Simulation summary

At the DFT-PBEsol level, the band of the symmetric B-Cl stretch of Cl bonded to B (mixed with the motion of the slab's own bonds; Si-B stretch of B bonded to two Cl and Si; one mode per cell) at the reacting site after the step BCl3(g) → BCl2* + Cl* (at the two atoms of one dimer (bare Si and bare Si)) on otherwise H-passivated Si(001)-(2×1) surface (computational cell 2.4 nm² in area) (remark: the product may have lower forms) shows a harm. freq. of 443 cm⁻¹.
At the rev-vdW-DF2 level, the band of the antisymmetric Si-O stretch of O bonded to Hf and two Si (the higher in wavenumber of 2 such; one mode per cell) at the reacting site after the step HfCl4 → HfCl3* + Cl* on bare α-quartz SiO2(0001), closed by siloxane bridges (computational cell 1.4 nm² in area) (remark: such values missed their lab check in r2SCAN+rVV10; the product may have lower forms) shows a harm. freq. of 1031 cm⁻¹.